Computed values

Crystal & Case & Method & Remark & Potential energy of interaction with the atoms 3.5 Å apart [eV] & Potential energy of interaction with the atoms 3.75 Å apart [eV] \\
\hline
pair of neutral Zn and Xe atoms in vacuum & state: lowest found, energy reference: free atoms & scalar-relativistic LDA & not checked against measurements & -0.056 & -0.061 \\